With PET-OMat-S (machine-learned potential), we obtain for Ba2Ni4Sn3Bi (P-4m2) a ΔE_f of -0.3 eV atom⁻¹.
Calculations on TaS (I41md) with LDA yield a density of states within about 0.2 eV of the Fermi energy of 0.497 states/eV per atom and an average electron speed at the Fermi level of 5.103 10⁵ m/s.
With MGGAC, we obtain for Rb2PdH6 (Fm-3m) (+1% biaxial strain in the (001) plane) (remark: doubtful) an average electron effective mass of 0.72 m_e.
With PBEsol, we obtain for CdTe2Tl2 (#11) an average volume per atom of 34 Å³/atom.